First-principles data

Ca3PtZn8 in R-3m, neutral Ca vacancy (20-fold site), 48-atom cell by DFT-HSE06 → near-Fermi-level density of states (DOS, window half-width ≈ 0.4 eV) 0.367 states/eV per atom
CsCl-type ScPd by AM05 → near-Fermi-level density of states (DOS, window half-width ≈ 0.4 eV) 0.730 states/eV per atom
orthorhombic manganese vanadium cobalt germanide (Mn2VCo6Ge3) in Immm, No. 71 by rev-vdW-DF2 → near-Fermi-level density of states (DOS, window half-width ≈ 0.4 eV) 0.660 states/eV per atom, spin polarization near the Fermi level 16.62 %, maximum local spin moment 3.157 μB
Be17Hf2 in R-3m, Ta substituting for Hf, 1 in 4 by DFT-HSE06 → near-Fermi-level density of states (DOS, window half-width ≈ 0.4 eV) 0.129 states/eV per atom
tetragonal niobium ruthenium germanide (NbRu3Ge2) in P4/mmm, No. 123, neutral Va_{Ru} defect (13-fold site), 24 atoms per supercell by HLE17 → near-Fermi-level density of states (DOS, window half-width ≈ 0.4 eV) 0.687 states/eV per atom
cubic RuPdGa2 intermetallic in Fm-3m, No. 225 by DFT-HSE06 → near-Fermi-level density of states (DOS, window half-width ≈ 0.4 eV) 0.325 states/eV per atom
tetragonal Mg2PdZn5 intermetallic in I4/mmm, No. 139, neutral Va_{Mg} defect, 32 atoms per supercell by DFT-HSE06 → near-Fermi-level density of states (DOS, window half-width ≈ 0.4 eV) 0.257 states/eV per atom
Pt3Cu2Al3 in P4mm by BEEF-vdW → near-Fermi-level density of states (DOS, window half-width ≈ 0.4 eV) 0.364 states/eV per atom
trigonal silver chromium oxide (Ag2CrO2) in P-3m1, No. 164, neutral Va_{O} defect, 35 atoms per supercell by DFT-r2SCAN → near-Fermi-level density of states (DOS, window half-width ≈ 0.4 eV) 0.297 states/eV per atom, spin polarization near the Fermi level 77.99 %, net spin magnetic moment per cell 20.92 μB, maximum local spin moment 2.549 μB
monoclinic HfTaS2Se2 in Cm, No. 8, Bi_{Se} defect (next to 3 Ta), site fraction 1/12 by HSE06+D3(BJ) → near-Fermi-level density of states (DOS, window half-width ≈ 0.4 eV) 0.211 states/eV per atom
hexagonal hafnium niobium nitride (Hf5NbN6) in P-6m2, No. 187, neutral Va_{Nb} defect, 48 atoms per supercell by r2SCAN+SOC → near-Fermi-level density of states (DOS, window half-width ≈ 0.4 eV) 0.252 states/eV per atom
SrPt5 in P6/mmm, neutral Ar interstitial, 36-atom cell by DFT-HSE06 → near-Fermi-level density of states (DOS, window half-width ≈ 0.4 eV) 0.500 states/eV per atom